First-principles data

At the LC-ωPBE-D3(BJ)/SMD//B3LYP-D4 level, the aqueous cleavage of the Ti-N bond of Ti(NH2)3-NHTi(NH2)3 (a cluster model of a nitrogen-rich nitride of Ti) by HF2⁻ (3 further explicit waters, etchant at 1 mol/L, a path on which the metal first binds the new group) (remark: this method missed its lab check; no saddle was found, so a constrained structure stands in for it; includes the metal's uptake of water; the metal may hold too few waters; forms with a further bridge, which can be much lower, were left out) shows a Gibbs energy of the second transition state relative to the separated reactants (Ti-N breaks, 25 °C) of -357.4 kJ/mol. According to ωB97M-V/C-PCM//B3LYP-D4, the aqueous oxidation of the Si-C bond of Si(OH)F2-CH3 (a cluster model of a low-k organosilicate) by H2O2 with F⁻ (3 further explicit waters, etchant at 1 mol/L, its parts already together, multistep oxidation) (remark: this method missed its lab check; probably too high, as this functional overestimates saddles with a long O-O bond) has a Gibbs energy of the second transition state relative to the separated reactants (C-O forms, Si-C breaks, O-O breaks and H transfer, 25 °C) of 128.5 kJ/mol. At the ωB97M-V/SMD//B3LYP-D4 level, the aqueous cleavage of the Ge-Si bond of Ge(SiH3)2(OH)-SiH3 (a cluster model of SiGe) by OH⁻ with N(CH3)4⁺ (3 further explicit waters, etchant at 1 mol/L, its parts already together, associative path) (remark: this method missed its lab check; no saddle was found, so a constrained structure stands in for it) shows a Gibbs energy of the second transition state relative to the separated reactants (Ge-Si breaks, 25 °C) of 80.9 kJ/mol. According to DLPNO-CCSD(T)/CBS//B3LYP-D4 plus ωB97M-V/SMD solvation, Si–H bond scission by HF(aq) in the SiH(SiH$_3$)$_2$–H cluster model of Si (2 further explicit waters, etchant at 1 mol/L, associative path) (remark: this method missed its lab check; in ωB97M-V/SMD it lies below a neighboring minimum, so is no barrier from that side) has a Gibbs energy of the second transition state relative to the separated reactants (Si-H breaks and H transfer, 25 °C) of 125.0 kJ/mol. At the r2SCAN-D4/SMD//B3LYP-D4 level, the aqueous cleavage of the Ge-Si bond of GeH(SiH3)F-SiH3 (a cluster model of SiGe) by OH⁻ (3 further explicit waters, etchant at 1 mol/L, associative path) (remark: this method missed its lab check) shows a Gibbs energy of the second transition state relative to the separated reactants (Ge-Si breaks, 25 °C) of 101.5 kJ/mol and a Gibbs energy of the third transition state relative to the separated reactants (H transfer, 25 °C) of 73.1 kJ/mol. According to ωB97M-V/C-PCM//B3LYP-D4, H$_3$O⁺-mediated In–As bond hydrolysis in In(OH)$_2$(H$_2$O)–AsH$_2$ (InAs cluster model) in aqueous solution (1 further explicit water, etchant at 1 mol/L, hydrolysis) (remark: this method missed its lab check; in ωB97M-V/SMD it lies below a neighboring minimum, so is no barrier from that side; includes the metal's uptake of water; the metal may hold too few waters; with so few waters the separated reactants lie too high, so the etchant seems too reactive) has a Gibbs energy of the second transition state relative to the separated reactants (In-As breaks, 25 °C) of 2.0 kJ/mol. At the r2SCAN-D4/SMD//B3LYP-D4 level, Ti silicate Ti-O scission by HF with H$_3$O⁺ (aqueous, cluster model Ti(OH)$_3$-OSi(OH)$_3$) (3 further explicit waters, etchant at 1 mol/L, its parts already together, a path on which the metal first binds the new group) (remark: this method missed its lab check; a structure keeps a stray imaginary mode; includes the metal's uptake of water; the metal may hold too few waters; forms with a further bridge, which can be much lower, were left out) shows a Gibbs energy of the second transition state relative to the separated reactants (H transfer, 25 °C) of -38.9 kJ/mol. At the ωB97M-V/SMD//B3LYP-D4 level, the aqueous cleavage of the Ge-Si bond of Ge(OH)2-Si on an edge of a ten-atom cage cut from silicon and capped with H, as on a (100) face, with Si elsewhere (a cluster model of SiGe) by HF (3 further explicit waters, etchant at 1 mol/L, associative path) (remark: this method missed its lab check; no saddle was found, so a constrained structure stands in for it) shows a Gibbs energy of the second transition state relative to the separated reactants (Ge-Si breaks, 25 °C) of 125.3 kJ/mol. At the LC-ωPBE-D3(BJ)/SMD//B3LYP-D4 level, hydrolysis of the Si–N bond in the silicon nitride cluster model Si(NH$_2$)$_2$(OH)-NHSiH$_3$ by water in aqueous solution (1 further explicit water, in pure water, associative path) (remark: this method missed its lab check; in ωB97M-V/SMD it lies below a neighboring minimum, so is no barrier from that side) shows a Gibbs energy of the second transition state relative to the separated reactants (H transfer, 25 °C) of 39.6 kJ/mol and a Gibbs energy of the third transition state relative to the separated reactants (H transfer, 25 °C) of 38.4 kJ/mol. According to LC-ωPBE-D3(BJ)/SMD//B3LYP-D4, Si–O bond cleavage in Si(OSiH$_3$)(OH)$_2$-OSiH$_3$ (a cluster model of SiO$_2$) by HF$_2$⁻ in aqueous solution (2 further explicit waters, etchant at 1 mol/L, associative path) (remark: this method missed its lab check; in ωB97M-V/SMD it lies below a neighboring minimum, so is no barrier from that side) has a Gibbs energy of the second transition state relative to the separated reactants (H transfer, 25 °C) of 38.2 kJ/mol. At the PBE0-D3(BJ)/SMD//B3LYP-D4 level, H$_3$O⁺-mediated Ga–Sb bond hydrolysis in GaCl$_2$(H$_2$O)–SbH$_2$ (GaSb cluster model) in aqueous solution (3 further explicit waters, etchant at 1 mol/L, hydrolysis) (remark: this method missed its lab check; the vibrations don't confirm a saddle; includes the metal's uptake of water; the metal may hold too few waters) shows a Gibbs energy of the second transition state relative to the separated reactants (Ga-Sb breaks, 25 °C) of 62.1 kJ/mol. According to PBE0-D3(BJ)/SMD//B3LYP-D4, hydrolysis of the Si–O bond in the SiO$_2$ cluster model Si(OH)$_2$F-OSiH$_3$ by H2O in aqueous solution (4 further explicit waters, in pure water, associative path) (remark: this method missed its lab check; in ωB97M-V/SMD it lies below a neighboring minimum, so is no barrier from that side) has a Gibbs energy of the second transition state relative to the separated reactants (H transfer, 25 °C) of 37.6 kJ/mol. According to r2SCAN-D4/SMD//B3LYP-D4, the attack of aqueous HF$_2$⁻, accompanied by NH$_4$⁺, that breaks the Ge–Ge bond of the Ge cluster model GeH(GeH$_3$)$_2$-GeH$_3$ (3 further explicit waters, etchant at 1 mol/L, its parts already together, direct path with no adduct) (remark: this method missed its lab check; the vibrations don't confirm a saddle) has a Gibbs energy of the second transition state relative to the separated reactants (H transfer, 25 °C) of 156.2 kJ/mol. According to LC-ωPBE-D3(BJ)/SMD//B3LYP-D4, the splitting of the germanium model compound Ge(GeH$_3$)$_2$(OH)-GeH$_3$ at the Ge-Ge bond by the NH$_2$O⁻ anion in water (3 further explicit waters, etchant at 1 mol/L, associative path) (remark: this method missed its lab check; no saddle was found, so a constrained structure stands in for it) has a Gibbs energy of the second transition state relative to the separated reactants (Ge-Ge breaks, 25 °C) of 77.9 kJ/mol. According to ωB97M-V/SMD//B3LYP-D4, the silicon nitride wet-etch step in which H2O cleaves the Si-N bond of the model cluster SiF3-NHSi(OH)3 in aqueous solution (3 additional explicit water molecules, pure water, associative mechanism) (remark: this method missed its lab check; in ωB97M-V/SMD it lies below a neighboring minimum, so is no barrier from that side) has a Gibbs energy of the second transition state relative to the separated reactants (H transfer, 25 °C) of 4.3 kJ/mol. At the PBE0-D3(BJ)/SMD//B3LYP-D4 level, the aqueous cleavage of the Si-Br bond of Si(SiH3)3-Br (a cluster model of silicon after a halogen's etch) by HF (1 further explicit water, etchant at 1 mol/L, associative path) (remark: this method missed its lab check; no saddle was found, so a constrained structure stands in for it; in ωB97M-V/SMD it lies below a neighboring minimum, so is no barrier from that side) shows a Gibbs energy of the second transition state relative to the separated reactants (Si-Br breaks, 25 °C) of 37.5 kJ/mol. At the PBE0-D3(BJ)/SMD//B3LYP-D4 level, the oxidation of the Ge–Si bond in the SiGe cluster model Ge(OH)F$_2$-SiH$_3$ by HO$_2$⁻ in water (3 further explicit waters, etchant at 1 mol/L, multistep oxidation) (remark: this method missed its lab check; no saddle was found, so a constrained structure stands in for it) shows a Gibbs energy of the second transition state relative to the separated reactants (Si-O forms, Ge-Si breaks and Ge-O breaks, 25 °C) of 11.4 kJ/mol. According to ωB97M-V/SMD//B3LYP-D4, the Si–N scission of a water-solvated silicon nitride cluster (Si(NH$_2$)$_3$-N(SiH$_3$)$_2$) by H$_3$PO$_4$ in combination with the H$_3$O⁺ cation (3 further explicit waters, etchant at 1 mol/L, its parts already together, associative path) (remark: this method missed its lab check; in ωB97M-V/SMD it lies below a neighboring minimum, so is no barrier from that side) has a Gibbs energy of the second transition state relative to the separated reactants (H transfer, 25 °C) of -74.2 kJ/mol. At the ωB97M-V/C-PCM//B3LYP-D4 level, the aqueous cleavage of the Ge-Ge bond of Ge(OGeH3)3-GeH3 (a cluster model of germanium under its native oxide) by HF2⁻ (3 further explicit waters, etchant at 1 mol/L, associative path) (remark: this method missed its lab check; no saddle was found, so a constrained structure stands in for it) shows a Gibbs energy of the second transition state relative to the separated reactants (Ge-Ge breaks, 25 °C) of 148.2 kJ/mol. According to r2SCAN-D4/SMD//B3LYP-D4, the H$_3$O⁺-promoted hydrolysis of the Si–N bond of the Si3N4 model cluster SiF$_3$-NHSi(NH$_2$)$_3$ in water (3 further explicit waters, etchant at 1 mol/L, associative path) (remark: this method missed its lab check; in ωB97M-V/SMD it lies below a neighboring minimum, so is no barrier from that side) has a Gibbs energy of the second transition state relative to the separated reactants (H transfer, 25 °C) of -36.6 kJ/mol. According to LC-ωPBE-D3(BJ)/SMD//B3LYP-D4, HF attack on the Si-O bond of the cluster Si(OH)$_3$-OC$_2$H$_5$ representing deposited SiO$_2$, aqueous phase (3 further explicit waters, etchant at 1 mol/L, associative path) (remark: this method missed its lab check; in ωB97M-V/SMD it lies below a neighboring minimum, so is no barrier from that side) has a Gibbs energy of the second transition state relative to the separated reactants (2 H transfers, 25 °C) of 48.6 kJ/mol. According to DLPNO-CCSD(T)/CBS//B3LYP-D4 plus ωB97M-V/SMD solvation, the cleavage of the Si–Cl bond in the Si(SiH$_3$)$_3$–Cl cluster model of halogen-etched silicon by HF$_2$⁻ in aqueous solution (2 further explicit waters, etchant at 1 mol/L, associative path) (remark: this method missed its lab check; no saddle was found, so a constrained structure stands in for it) has a Gibbs energy of the second transition state relative to the separated reactants (Si-Cl breaks, 25 °C) of -4.3 kJ/mol. At the LC-ωPBE-D3(BJ)/SMD//B3LYP-D4 level, aqueous Si-F bond hydrolysis in the halogen-etched Si model cluster Si(SiH$_3$)$_3$-F (4 further explicit waters, in pure water, associative path) (remark: this method missed its lab check; in ωB97M-V/SMD it lies below a neighboring minimum, so is no barrier from that side) shows a Gibbs energy of the second transition state relative to the separated reactants (H transfer, 25 °C) of 72.7 kJ/mol and a Gibbs energy of the third transition state relative to the separated reactants (Si-F breaks and 3 H transfers, 25 °C) of 69.8 kJ/mol. At the ωB97M-V/C-PCM//B3LYP-D4 level, the aqueous cleavage of the Si-C bond of SiF3-CH2Cl (a cluster model of a low-k film, as made or after a plasma) by water (3 further explicit waters, in pure water, associative path) (remark: this method missed its lab check; in ωB97M-V/SMD it lies below a neighboring minimum, so is no barrier from that side) shows a Gibbs energy of the second transition state relative to the separated reactants (H transfer, 25 °C) of 21.1 kJ/mol.